DFT results

Calculations on Co₄B₆O₁₃ (space group I-43m) with r2SCAN+U yield a bulk modulus B of 197 GPa. Calculations on AcCuO₃ (space group Pm-3m) with DFT (r2SCAN) yield a bulk modulus B of 184 GPa. With r2SCAN+U, we obtain for Ta2MoO6 (space group P-31m) a bulk modulus B of 192 GPa. Calculations on MnPd₂Al₂ (space group I4mm) with DFT (r2SCAN) yield a bulk modulus B of 133 GPa.